DFT results

Ni<sub>2</sub>Ge (space group P6<sub>3</sub>/mmc, #194), (11-20) slab, 6.0 Å slab by revPBE → γ<sub>surf</sub> 1.37 J/m2
Na6Cl5Br (space group P2/m) by DFT-PBE → a-axis length 5.751 Å, b lattice parameter 5.748 Å, c-axis lattice parameter 9.078 Å
CoAl (space group R-3m, #166) by DFT-PBEsol → electronic density of states near the Fermi level (within about 0.2 eV) 0.921 states/eV per atom, average Fermi velocity 3.372 10⁵ m/s, spin polarisation in the vicinity of the Fermi level -28.75 %, max. atomic spin moment m<sub>s</sub> 0.657 Bohr magnetons
WP (space group P-6m2, #187) by DFT-PBEsol → electronic density of states near the Fermi level (within about 0.2 eV) 0.379 states/eV per atom, average Fermi velocity 6.872 10⁵ m/s
HfTiSi4 (space group Amm2) by DFT-PBEsol → average volume per atom 14.9 A^3/atom
ordered In<sub>0.5</sub>Ga<sub>0.5</sub>Se<sub>0.5</sub>Te<sub>0.5</sub> (space group R3m, #160), freestanding sheet, layer number N = 1 by HSE06@PBE (remark: doubtful) → CBM depth below vacuum 4.16 eV
1T-TaSe<sub>2</sub>, freestanding sheet, 3-layer-thick film by PBE+D3(BJ) → electronic density of states near the Fermi level (within about 0.2 eV) 0.507 states/eV per atom
MoSeTe (space group P-3m1), sheet, 1 layer by HSE06@PBE → computed bandgap 1.83 eV
anatase TiO<sub>2</sub> (space group I4<sub>1</sub>/amd, #141), (110) slab, 4.0 Å slab by DFT-PBEsol → γ<sub>surf</sub> 1.59 J/m2 [observed: TiO2 (anatase, I41/amd): mean surface energy 0.7 J/m²]
ordered Mg<sub>0.2</sub>Zn<sub>0.8</sub>S<sub>0.8</sub>Se<sub>0.2</sub> (space group R3m, #160) by PET-MAD-S 1.6+D3(BJ) (machine-learned potential) → formation energy per atom -1.11 eV/atom
Ru<sub>2</sub>CoAl<sub>3</sub> (space group Cmmm, #65), neutral missing Al atom (V<sub>Al</sub>) (14-fold site), 24-atom supercell by DFT-PBEsol → mean radial displacement of the defect's first coordination shell (positive outward) -0.027 Å, maximum host-atom displacement 0.116 Å
Zn<sub>2</sub>CdS<sub>3</sub> (space group Cmc2<sub>1</sub>, #36), (100) slab, 17.8 Å slab by DFT-PBE → computed minimum vertical band gap 1.974 eV
IrCuAl<sub>4</sub> (space group I422, #97) by DFT-PBE → electronic density of states near the Fermi level (within about 0.4 eV) 0.406 states/eV per atom
LuBiAl2O6 (space group R3), Sc substituting for Bi, 1 in 4 by DFT-r2SCAN → substitution energy E<sub>sub</sub> -6.08 eV
CdBe<sub>4</sub>S<sub>3</sub>Se<sub>2</sub> (space group R3m, #160), (11-20) slab, 3.6 Å slab by DFT-r2SCAN → CBM depth below vacuum 2.99 eV
Ga<sub>6</sub>TeSe<sub>2</sub>S<sub>3</sub>, freestanding sheet by MACE-MPA-0 (machine-learned potential) (remark: doubtful: the cell and its end members may not have kept one structure) → ΔE<sub>mix</sub> vs. isostructural 2D Ga<sub>2</sub>SeS and 2D Ga<sub>2</sub>TeS -4.653 meV per atom
tetragonal MgH<sub>2</sub>, (001) slab, 9.0 Å slab by PBE+D3 → computed bandgap 3.39 eV
ordered PdPtSi<sub>0.5</sub>Ge<sub>1.5</sub> (space group I4mm, #107) by DFT (LDA) (remark: doubtful: it includes the strain energy of another functional's geometry) → energy of mixing ΔE<sub>mix</sub> (reference states: Pd<sub>4</sub>SiGe<sub>3</sub> and Pt<sub>4</sub>SiGe<sub>3</sub>, both in space group I4mm) 4.295 meV per atom
ordered Ge<sub>0.75</sub>Si<sub>0.25</sub> (space group P3m1, #156) by DFT-PBEsol → a-axis length 3.948 Å, c-axis lattice parameter 13.01 Å
GeSn2S3Se3 (space group Cm), sheet, 1 layer by rev-vdW-DF2 → conduction-band effective mass 0.34 mₑ
Rb<sub>2</sub>AgInBr<sub>6</sub> (space group Fm-3m, #225) by DFT-PBEsol → average volume per atom 32.0 A^3/atom
BaSc4Si3 (space group P4/mmm), Mn substituting for Sc, 25% Mn by RPBE → electronic density of states near the Fermi level (within about 0.4 eV) 0.752 states/eV per atom, spin polarisation in the vicinity of the Fermi level -12.94 %, total magnetization of the cell 3.208 Bohr magnetons, max. atomic spin moment m<sub>s</sub> 3.618 Bohr magnetons
Li<sub>2</sub>CuSn (space group F-43m, #216), Ni replacing Cu (Ni<sub>Cu</sub>), 25% Ni doping by DFT-r2SCAN (remark: doubtful) → average distance from the dopant site to its 8 nearest neighbors 2.672 Å
Pd<sub>3</sub>Cu<sub>3</sub>In<sub>2</sub> (space group Pmm2, #25), Au replacing Cu (Au<sub>Cu</sub>) (site 3 of 3), 16.7% Au doping by DFT-PBEsol → electronic density of states near the Fermi level (within about 0.4 eV) 0.314 states/eV per atom